crystal & method & grain boundary formation energy [J/m²] \\
\hline
a Σ13(320) grain boundary in Cu & r2SCAN (on a learned potential's structure, mesh ang: 48) & 0.84 \\
Σ11(332) GB in molybdenum & HSE06 (on a learned potential's structure, coarse mesh) & 2.144 \\